First-principles data

With vdW-DF-cx, we obtain for wurtzite SiC (started as wurtzite) (remark: doubtful: it includes the strain energy of another functional's geometry) a total energy with respect to the P3m1 structure of 4.19 meV atom⁻¹.